DFT results

We ran LDA on HfMoVC2 in R3m (remark: doubtful: it includes the strain energy of another functional's geometry) and found that its E_form is -0.50 eV atom⁻¹.
When ordered Sn₀.₂₅Si₀.₇₅O₂ in #12 is calculated with revTPSS, the E_form is -2.42 eV atom⁻¹.
When MgReAs2 in R3m is calculated with rev-vdW-DF2, the E_form is 0.36 eV atom⁻¹.
We ran r²SCAN on ZrWC₂ (zirconium tungsten carbide) in #187 and found that its E_form is -0.50 eV atom⁻¹.